Q: What does DD-r2SCANH with spin-orbit coupling give for Ag2CdSiTeSe3 (Cm)?
A: The lowest direct band-to-band transition energy minus band gap in DD-r2SCANH is 0.00 eV.